Relaxed structures from a DFT study of interstitial F at the Lomer edge dislocation in Ge (Fd-3m)

They can include metastable forms and reference structures, such as a clean host or a free molecule. Learned potentials proposed many of the starting structures, and made any amorphous part.

The defect in the dipole's cell (FGe560, charge +1), relaxed in r2SCAN:
561
Lattice="19.962 -20.1924 -2.0262 19.9653 20.1924 1.9898 0 0 16.0607" pbc="T T T"
Ge 20.053 -18.031 -0.018
Ge 22.157 -16.587 -0.022
Ge 18.175 -16.546 -0.018
Ge 20.488 -12.27 -0.02
Ge 24.5 -12.269 -0.025
Ge 16.584 -12.212 -0.016
Ge 12.658 -12.085 -0.012
Ge 10.646 -10.76 -0.011
Ge 14.661 -10.763 -0.015
Ge 18.557 -10.793 -0.017
Ge 22.498 -10.82 -0.023
Ge 26.57 -10.847 -0.026
Ge 8.652 -6.771 -0.009
Ge 12.643 -6.77 -0.013
Ge 16.516 -6.609 -0.015
Ge 20.389 -6.492 -0.02
Ge 24.42 -6.457 -0.023
Ge 32.725 -6.354 -0.01
Ge 28.567 -6.313 -0.037
Ge 10.646 -5.472 -0.011
Ge 6.789 -5.263 -0.009
Ge 14.506 -5.263 -0.013
Ge 18.35 -5.055 -0.018
Ge 22.327 -5.03 -0.02
Ge 26.393 -4.96 -0.006
Ge 34.861 -4.965 -0.025
Ge 30.677 -4.845 0.038
Ge 9.399 -1.31 -0.011
Ge 11.889 -1.31 -0.011
Ge 5.643 -0.819 -0.005
Ge 15.641 -0.818 -0.016
Ge 1.617 -0.743 -0.002
Ge 19.662 -0.74 -0.016
Ge 23.681 -0.676 -0.008
Ge 37.512 -0.687 -0.032
Ge 33.416 -0.548 -0.012
Ge 27.697 -0.43 0.08
Ge 19.691 -19.44 1.989
Ge 22.336 -15.154 1.986
Ge 18.356 -15.129 1.99
Ge 20.395 -13.696 1.987
Ge 24.426 -13.735 1.983
Ge 16.515 -13.583 1.991
Ge 10.647 -9.425 1.997
Ge 14.661 -9.424 1.993
Ge 18.556 -9.399 1.991
Ge 22.495 -9.369 1.985
Ge 26.57 -9.34 1.979
Ge 30.614 -9.335 1.979
Ge 8.635 -8.1 1.999
Ge 12.658 -8.1 1.995
Ge 16.585 -7.979 1.993
Ge 20.484 -7.919 1.988
Ge 24.497 -7.92 1.986
Ge 28.586 -7.822 1.982
Ge 10.645 -4.172 1.997
Ge 6.874 -3.903 1.999
Ge 14.418 -3.903 1.995
Ge 18.163 -3.639 1.989
Ge 22.138 -3.598 1.988
Ge 26.243 -3.486 1.989
Ge 34.975 -3.496 1.979
Ge 30.627 -3.216 1.978
Ge 8.874 -2.596 1.997
Ge 12.417 -2.598 1.996
Ge 5.199 -2.216 2.002
Ge 16.091 -2.215 1.991
Ge 20.035 -2.149 1.99
Ge 24.046 -2.102 1.99
Ge 37.166 -2.107 1.973
Ge 28.21 -1.965 1.985
Ge 33.005 -1.972 1.983
Ge 8.276 1.973 2.001
Ge 13.011 1.974 1.994
Ge 4.11 2.115 2.005
Ge 17.176 2.118 1.991
Ge 21.191 2.169 1.993
Ge 36.068 2.226 1.976
Ge 25.117 2.271 2.02
Ge 28.835 2.613 1.981
Ge 32.377 2.592 1.972
Ge 10.642 3.242 1.998
Ge 6.306 3.499 2.001
Ge 14.979 3.5 1.995
Ge 19.088 3.61 1.992
Ge 23.052 3.674 1.998
Ge 26.831 3.918 1.983
Ge 34.38 3.901 1.973
Ge 30.612 4.179 1.978
Ge 8.622 7.828 1.998
Ge 12.675 7.827 1.997
Ge 16.76 7.92 1.994
Ge 20.767 7.929 1.99
Ge 24.669 7.989 1.985
Ge 28.6 8.108 1.981
Ge 10.649 9.333 1.999
Ge 14.691 9.339 1.997
Ge 18.757 9.374 1.992
Ge 22.697 9.406 1.986
Ge 26.596 9.431 1.983
Ge 24.745 13.585 1.983
Ge 16.86 13.73 1.996
Ge 20.877 13.7 1.99
Ge 22.912 15.137 1.986
Ge 18.942 15.16 1.991
Ge 20.052 -18.032 3.996
Ge 22.156 -16.587 3.993
Ge 18.174 -16.546 3.996
Ge 20.487 -12.27 3.995
Ge 24.501 -12.267 3.99
Ge 16.583 -12.213 4
Ge 12.659 -12.086 4.002
Ge 10.648 -10.76 4.004
Ge 14.662 -10.763 4.001
Ge 18.556 -10.794 3.998
Ge 22.497 -10.82 3.993
Ge 26.57 -10.843 3.989
Ge 8.65 -6.771 4.006
Ge 12.642 -6.77 4.002
Ge 16.516 -6.608 4
Ge 20.387 -6.491 3.995
Ge 24.42 -6.45 3.991
Ge 28.556 -6.299 3.986
Ge 32.668 -6.303 3.984
Ge 10.645 -5.472 4.004
Ge 6.786 -5.263 4.006
Ge 14.505 -5.264 4.002
Ge 18.35 -5.055 3.997
Ge 22.327 -5.032 3.995
Ge 26.392 -4.954 3.992
Ge 34.828 -4.958 3.985
Ge 30.608 -4.768 3.983
Ge 9.4 -1.309 4.005
Ge 11.89 -1.31 4.004
Ge 5.641 -0.819 4.01
Ge 15.647 -0.819 3.999
Ge 1.612 -0.743 4.013
Ge 19.676 -0.741 3.998
Ge 23.713 -0.683 3.997
Ge 37.502 -0.688 3.98
Ge 27.821 -0.542 3.994
Ge 33.398 -0.548 3.986
Ge 7.867 0.558 4.008
Ge 13.42 0.558 4.001
Ge 3.766 0.697 4.012
Ge 17.52 0.7 3.998
Ge 21.557 0.756 3.995
Ge 25.586 0.835 3.995
Ge 35.626 0.827 3.981
Ge 29.361 1.318 3.985
Ge 31.854 1.311 3.985
Ge 10.645 4.778 4.005
Ge 6.437 4.961 4.008
Ge 14.854 4.961 4.002
Ge 18.917 5.042 3.999
Ge 22.888 5.081 4.004
Ge 26.749 5.278 3.99
Ge 34.469 5.264 3.981
Ge 30.613 5.479 3.987
Ge 8.594 6.311 4.006
Ge 12.695 6.309 4.005
Ge 16.826 6.456 4.002
Ge 20.851 6.507 4
Ge 24.736 6.619 3.992
Ge 28.616 6.779 3.988
Ge 32.609 6.777 3.985
Ge 14.705 10.834 4.011
Ge 18.765 10.824 4
Ge 22.702 10.798 3.994
Ge 26.598 10.769 3.99
Ge 24.674 12.216 3.991
Ge 12.696 12.341 4.024
Ge 16.767 12.269 4.004
Ge 20.774 12.275 3.997
Ge 19.117 16.594 3.998
Ge 23.093 16.554 3.994
Ge 21.217 18.041 3.995
Ge 19.691 -19.44 6.003
Ge 22.336 -15.153 6.001
Ge 18.356 -15.129 6.004
Ge 20.394 -13.696 6.002
Ge 24.426 -13.734 5.998
Ge 16.515 -13.583 6.009
Ge 10.647 -9.425 6.012
Ge 14.661 -9.424 6.008
Ge 18.555 -9.4 6.006
Ge 22.495 -9.367 6
Ge 26.568 -9.338 5.996
Ge 30.61 -9.329 5.993
Ge 8.634 -8.1 6.014
Ge 12.658 -8.1 6.01
Ge 16.585 -7.978 6.008
Ge 20.483 -7.919 6.003
Ge 24.496 -7.918 5.998
Ge 28.582 -7.821 5.994
Ge 10.645 -4.171 6.012
Ge 6.873 -3.902 6.014
Ge 14.419 -3.903 6.01
Ge 18.166 -3.638 6.004
Ge 22.146 -3.596 6.001
Ge 26.261 -3.487 5.997
Ge 34.96 -3.491 5.99
Ge 30.614 -3.229 5.993
Ge 8.873 -2.596 6.012
Ge 12.417 -2.598 6.011
Ge 5.197 -2.216 6.017
Ge 16.093 -2.215 6.006
Ge 20.04 -2.15 6.004
Ge 24.06 -2.106 6.001
Ge 37.157 -2.108 5.986
Ge 28.232 -1.965 5.997
Ge 32.988 -1.968 5.989
Ge 8.276 1.973 6.015
Ge 13.012 1.973 6.009
Ge 4.109 2.115 6.019
Ge 17.18 2.117 6.005
Ge 21.199 2.164 6.001
Ge 25.149 2.235 5.999
Ge 36.066 2.226 5.988
Ge 28.834 2.606 5.994
Ge 32.381 2.6 5.993
Ge 10.643 3.242 6.012
Ge 6.305 3.499 6.015
Ge 14.981 3.498 6.009
Ge 19.094 3.606 6.005
Ge 23.073 3.653 6.001
Ge 26.833 3.914 5.996
Ge 34.383 3.906 5.991
Ge 30.61 4.176 5.994
Ge 8.621 7.83 6.013
Ge 12.672 7.829 6.012
Ge 16.759 7.92 6.011
Ge 20.763 7.934 6.003
Ge 24.671 7.988 5.999
Ge 28.602 8.109 5.996
Ge 10.646 9.338 6.013
Ge 14.691 9.338 6.016
Ge 18.755 9.377 6.007
Ge 22.698 9.405 6
Ge 26.597 9.431 5.997
Ge 24.742 13.586 5.998
Ge 16.839 13.74 6.009
Ge 20.868 13.703 6.004
Ge 22.906 15.137 6.001
Ge 18.928 15.161 6.005
Ge 20.053 -18.031 8.01
Ge 22.157 -16.587 8.007
Ge 18.175 -16.546 8.011
Ge 20.487 -12.27 8.011
Ge 24.5 -12.267 8.006
Ge 16.583 -12.212 8.016
Ge 12.658 -12.085 8.017
Ge 10.646 -10.76 8.019
Ge 14.661 -10.763 8.016
Ge 18.556 -10.794 8.014
Ge 22.496 -10.82 8.007
Ge 26.57 -10.844 8.003
Ge 8.649 -6.771 8.021
Ge 12.642 -6.77 8.017
Ge 16.516 -6.608 8.015
Ge 20.387 -6.491 8.009
Ge 24.42 -6.45 8.005
Ge 28.555 -6.299 8.002
Ge 32.668 -6.303 7.999
Ge 10.645 -5.472 8.02
Ge 6.786 -5.263 8.021
Ge 14.505 -5.263 8.017
Ge 18.35 -5.055 8.012
Ge 22.327 -5.032 8.007
Ge 26.392 -4.954 8.002
Ge 34.828 -4.957 7.994
Ge 30.607 -4.768 8.001
Ge 9.399 -1.309 8.02
Ge 11.89 -1.31 8.019
Ge 5.64 -0.819 8.025
Ge 15.647 -0.819 8.013
Ge 1.612 -0.743 8.026
Ge 19.676 -0.742 8.01
Ge 23.712 -0.683 8.005
Ge 37.502 -0.688 7.992
Ge 27.821 -0.542 8.001
Ge 33.398 -0.548 7.993
Ge 7.867 0.557 8.023
Ge 13.42 0.558 8.016
Ge 3.766 0.698 8.027
Ge 17.52 0.699 8.011
Ge 21.556 0.756 8.008
Ge 25.585 0.835 8.002
Ge 35.626 0.827 7.994
Ge 29.361 1.318 8.003
Ge 31.854 1.311 8.001
Ge 10.644 4.778 8.019
Ge 6.436 4.961 8.023
Ge 14.853 4.961 8.016
Ge 18.918 5.039 8.011
Ge 22.887 5.081 7.998
Ge 26.749 5.277 8.002
Ge 34.469 5.264 8.001
Ge 30.613 5.478 8.001
Ge 8.593 6.311 8.021
Ge 12.694 6.31 8.018
Ge 16.828 6.451 8.014
Ge 20.851 6.506 8.006
Ge 24.736 6.617 8.004
Ge 28.616 6.778 8.002
Ge 32.609 6.777 7.999
Ge 18.76 10.827 8.014
Ge 22.699 10.799 8.007
Ge 26.597 10.77 8.005
Ge 14.69 10.852 8.017
Ge 24.672 12.216 8.005
Ge 16.759 12.274 8.015
Ge 20.77 12.277 8.01
Ge 12.673 12.37 8.018
Ge 19.11 16.595 8.012
Ge 23.09 16.554 8.009
Ge 21.213 18.041 8.009
Ge 19.696 -19.438 10.017
Ge 22.335 -15.154 10.016
Ge 18.355 -15.13 10.019
Ge 20.394 -13.697 10.017
Ge 24.425 -13.735 10.012
Ge 16.515 -13.583 10.024
Ge 10.647 -9.425 10.027
Ge 14.661 -9.424 10.023
Ge 18.556 -9.399 10.021
Ge 22.495 -9.369 10.014
Ge 26.57 -9.34 10.012
Ge 30.613 -9.335 10.008
Ge 8.634 -8.101 10.028
Ge 12.657 -8.1 10.025
Ge 16.585 -7.979 10.022
Ge 20.484 -7.919 10.017
Ge 24.496 -7.92 10.01
Ge 28.585 -7.822 10.007
Ge 10.645 -4.172 10.027
Ge 6.874 -3.903 10.028
Ge 14.417 -3.903 10.025
Ge 18.162 -3.639 10.019
Ge 22.137 -3.598 10.014
Ge 26.242 -3.485 10.005
Ge 34.975 -3.496 10
Ge 30.626 -3.216 10.007
Ge 8.874 -2.596 10.027
Ge 12.416 -2.598 10.027
Ge 5.198 -2.216 10.032
Ge 16.09 -2.215 10.021
Ge 20.034 -2.149 10.018
Ge 24.045 -2.102 10.012
Ge 37.166 -2.107 9.998
Ge 28.208 -1.965 10.009
Ge 33.004 -1.972 9.996
Ge 8.276 1.973 10.03
Ge 13.01 1.973 10.023
Ge 4.109 2.116 10.034
Ge 17.175 2.118 10.018
Ge 21.191 2.168 10.012
Ge 36.068 2.227 10
Ge 25.115 2.271 9.977
Ge 28.835 2.612 10.008
Ge 32.376 2.592 10.014
Ge 10.642 3.242 10.027
Ge 6.305 3.499 10.03
Ge 14.979 3.499 10.023
Ge 19.089 3.608 10.019
Ge 23.051 3.674 10.003
Ge 26.831 3.917 10.008
Ge 34.379 3.901 10.01
Ge 30.612 4.179 10.01
Ge 8.62 7.83 10.028
Ge 12.672 7.829 10.025
Ge 16.759 7.919 10.019
Ge 20.766 7.929 10.014
Ge 24.669 7.988 10.011
Ge 28.6 8.108 10.01
Ge 10.646 9.338 10.025
Ge 14.69 9.338 10.017
Ge 18.757 9.373 10.018
Ge 22.697 9.405 10.013
Ge 26.595 9.43 10.012
Ge 24.742 13.586 10.013
Ge 16.839 13.74 10.022
Ge 20.868 13.703 10.018
Ge 22.906 15.137 10.016
Ge 18.928 15.161 10.019
Ge 30.674 -4.844 11.946
Ge 27.694 -0.431 11.915
Ge 20.053 -18.031 12.026
Ge 22.156 -16.587 12.023
Ge 18.174 -16.546 12.027
Ge 20.487 -12.27 12.026
Ge 24.5 -12.269 12.02
Ge 16.584 -12.211 12.03
Ge 12.658 -12.084 12.033
Ge 10.646 -10.76 12.034
Ge 14.661 -10.762 12.031
Ge 18.557 -10.793 12.029
Ge 22.497 -10.82 12.022
Ge 26.57 -10.847 12.017
Ge 8.651 -6.771 12.036
Ge 12.643 -6.77 12.032
Ge 16.516 -6.609 12.03
Ge 20.388 -6.492 12.025
Ge 24.42 -6.457 12.019
Ge 32.723 -6.353 11.995
Ge 28.565 -6.313 12.026
Ge 10.646 -5.472 12.035
Ge 6.789 -5.263 12.036
Ge 14.505 -5.263 12.032
Ge 18.349 -5.055 12.027
Ge 22.326 -5.03 12.022
Ge 26.392 -4.959 12
Ge 34.861 -4.965 12.003
Ge 9.399 -1.31 12.035
Ge 11.889 -1.311 12.034
Ge 5.642 -0.819 12.04
Ge 15.641 -0.819 12.028
Ge 1.616 -0.742 12.04
Ge 19.661 -0.741 12.024
Ge 23.68 -0.677 12.011
Ge 37.511 -0.687 12.004
Ge 33.415 -0.547 11.99
Ge 7.868 0.558 12.038
Ge 13.417 0.559 12.031
Ge 3.768 0.698 12.041
Ge 17.512 0.702 12.026
Ge 21.535 0.763 12.022
Ge 35.636 0.831 12.008
Ge 25.5 0.9 11.987
Ge 29.348 1.33 12.026
Ge 31.847 1.296 12.022
Ge 10.644 4.778 12.034
Ge 6.436 4.961 12.038
Ge 14.853 4.961 12.03
Ge 18.915 5.042 12.026
Ge 22.888 5.078 12.019
Ge 26.743 5.279 12.015
Ge 34.468 5.265 12.015
Ge 30.611 5.482 12.016
Ge 8.593 6.311 12.035
Ge 12.695 6.309 12.032
Ge 16.825 6.456 12.028
Ge 20.851 6.506 12.024
Ge 24.731 6.62 12.019
Ge 28.613 6.779 12.018
Ge 32.608 6.778 12.015
Ge 14.704 10.835 12.024
Ge 18.766 10.822 12.026
Ge 22.702 10.797 12.021
Ge 26.597 10.769 12.019
Ge 24.673 12.215 12.02
Ge 12.694 12.341 12.011
Ge 16.767 12.268 12.024
Ge 20.774 12.274 12.023
Ge 19.116 16.594 12.026
Ge 23.093 16.554 12.024
Ge 21.217 18.041 12.024
Ge 19.697 -19.439 14.035
Ge 22.335 -15.154 14.032
Ge 18.355 -15.13 14.035
Ge 20.394 -13.697 14.033
Ge 24.426 -13.736 14.028
Ge 16.515 -13.583 14.037
Ge 10.647 -9.425 14.042
Ge 14.661 -9.423 14.039
Ge 18.557 -9.399 14.036
Ge 22.496 -9.368 14.03
Ge 26.569 -9.346 14.026
Ge 30.619 -9.341 14.023
Ge 8.635 -8.101 14.044
Ge 12.658 -8.1 14.04
Ge 16.586 -7.978 14.038
Ge 20.485 -7.918 14.033
Ge 24.5 -7.921 14.028
Ge 28.59 -7.838 14.025
Ge 10.645 -4.171 14.042
Ge 6.876 -3.903 14.044
Ge 14.414 -3.903 14.04
Ge 18.151 -3.64 14.034
Ge 22.103 -3.6 14.031
Ge 26.128 -3.542 14.028
Ge 31.108 -3.527 14.022
Ge 35.071 -3.521 14.02
Ge 8.875 -2.596 14.042
Ge 12.415 -2.598 14.042
F 29.586 -2.278 14.028
Ge 5.204 -2.216 14.048
Ge 16.084 -2.214 14.037
Ge 20.015 -2.146 14.035
Ge 23.987 -2.082 14.032
Ge 37.216 -2.106 14.016
Ge 33.165 -1.968 14.019
Ge 27.671 -1.662 14.028
Ge 8.276 1.973 14.046
Ge 13.01 1.974 14.039
Ge 4.11 2.116 14.05
Ge 17.174 2.118 14.035
Ge 21.188 2.169 14.032
Ge 36.066 2.227 14.018
Ge 25.121 2.261 14.029
Ge 28.823 2.624 14.024
Ge 32.372 2.594 14.024
Ge 10.642 3.243 14.042
Ge 6.305 3.499 14.045
Ge 14.979 3.5 14.039
Ge 19.086 3.611 14.035
Ge 23.052 3.67 14.031
Ge 26.819 3.924 14.026
Ge 34.378 3.901 14.022
Ge 30.609 4.182 14.024
Ge 8.622 7.828 14.043
Ge 12.675 7.826 14.04
Ge 16.759 7.92 14.037
Ge 20.766 7.929 14.032
Ge 24.669 7.988 14.028
Ge 28.599 8.108 14.026
Ge 10.649 9.333 14.04
Ge 14.69 9.339 14.037
Ge 18.757 9.374 14.035
Ge 22.697 9.405 14.029
Ge 26.595 9.43 14.027
Ge 24.745 13.584 14.027
Ge 16.86 13.729 14.033
Ge 20.877 13.7 14.032
Ge 22.911 15.137 14.031
Ge 18.942 15.16 14.033
Ge 13.417 0.559 16.047
Ge 17.512 0.702 16.044
Ge 21.535 0.764 16.043
Ge 35.637 0.831 16.028
Ge 29.348 1.331 16.024
Ge 31.848 1.296 16.025
Ge 14.853 4.961 16.047
Ge 18.916 5.042 16.044
Ge 22.888 5.079 16.043
Ge 26.744 5.279 16.037
Ge 34.468 5.265 16.028
Ge 30.611 5.481 16.032
Ge 12.695 6.309 16.049
Ge 16.825 6.456 16.046
Ge 20.851 6.506 16.042
Ge 24.732 6.62 16.037
Ge 28.613 6.779 16.034
Ge 32.608 6.778 16.03
Ge 14.705 10.838 16.048
Ge 18.767 10.822 16.044
Ge 22.702 10.797 16.038
Ge 26.597 10.769 16.035
Ge 24.674 12.216 16.036
Ge 12.692 12.348 16.048
Ge 16.768 12.27 16.045
Ge 20.775 12.276 16.041
Ge 19.148 16.589 16.043
Ge 23.103 16.553 16.039
Ge 21.234 18.042 16.04
Ge 7.868 0.558 16.053
Ge 3.768 0.698 16.058
Ge 25.502 0.899 16.071
Ge 10.645 4.778 16.051
Ge 6.437 4.961 16.053
Ge 8.594 6.31 16.051
